DFT results

Q: What does r²SCAN+U (on a learned potential's structures, which DFT didn't relax again where its forces were small, with any size correction from that potential's own relaxations) give for Mn3V2O8 (space group Cmce)?
A: The 3D migration barrier of interstitial H is 0.938 eV.

Task: estimate the the study of adsorption in HSE06+D4 (starting from r²SCAN's structures) result for the (2-1-11) surface of MoGaGe (space group P3212).
Answer: CO adsorption energy (HSE06+D4) -2.23 eV

Task: estimate the DFT (r2SCAN) result for the t-LaVO4(100) surface.
Answer: E_surf 0.52 J m-2

Q: What does DFT (r2SCAN) give for Ca3Al8RhO16 (space group Cm) (remark: the magnetic order is undecided)?
A: The largest local moment is 2.16 Bohr magnetons, the net magnetization is 0.12 T and the energy of the lowest non-ferromagnetic order relative to the ferromagnetic state is 1 meV per magnetic atom.

Task: estimate the r²SCAN+rVV10 result for Y5Tl3 (space group P63/mcm).
Answer: volume 28.9 Å³ per atom

Task: estimate the r²SCAN+rVV10 result for the HfTe3(102) surface (space group P2_1/m) (remark: perhaps lowered by a distortion).
Answer: E_surf 0.30 J m-2

Q: What does DFT (r2SCAN) give for KPd3Hg2 (space group P6/mmm)?
A: The mass density is 9.92 g/cm³, the energy relative to competing phases is -10 meV per atom, the cohesive energy per atom is 2.62 eV per atom and the electronic density of states at the Fermi level N(EF) is 0.25 per eV per atom.

Q: What does DFT (r2SCAN) give for Cd2Ge2As3P (space group C2)?
A: The incompressibility is 64 GPa.

Q: What does DFT (r2SCAN) give for the GaSn2Bi(01-12) surface (space group R3m) (slab: large)?
A: The adsorption energy E_ads of C at the r2SCAN level is 4.30 eV.

Task: estimate the RPBE result for the Hf3TaN(111) surface (space group Pm-3m) (slab: large).
Answer: energy of hydrogen adsorption with the revised Perdew–Burke–Ernzerhof (RPBE) functional -1.172 eV

Q: What does r²SCAN+rVV10 give for the KMo3Te3(10-10) surface (space group P6_3/m)?
A: The work function is 3.20 eV.

Q: What does hybrid DFT (HSE06) give for spinel Sn3N4?
A: The formation energy per atom is 0.23 eV per atom.

Q: What does r²SCAN+U give for LaNiB3O7 (space group Cmme)?
A: The incompressibility is 208 GPa.

Q: What does PET-MAD, on structures that it relaxed and DFT didn't give for the Sc2Pd(111) surface (space group Fd-3m) (remark: on the Sc side of (111), with the saddle 3.27 eV below the gas)?
A: The energy barrier for dissociating gaseous CO on the surface from a machine learning force field (MLFF), with structures optimised by the same model is 0.00 eV.

Task: estimate the a search for hops corrected in HSE06 (with a learned potential, which alone relaxed some or all structures) result for SrSiN2 (space group P2_1/c) (ion: Li, by: interstitial, directions: 1).
Answer: Em (Li_i, lowest-barrier path, HSE06) 0.333 eV

Task: estimate the r²SCANh result for SrZr(AsO4)2 (space group C2/m) (without spin polarization).
Answer: calculated minimum vertical gap between the valence and conduction bands 5.21 eV and mass density 4.24 g/cm³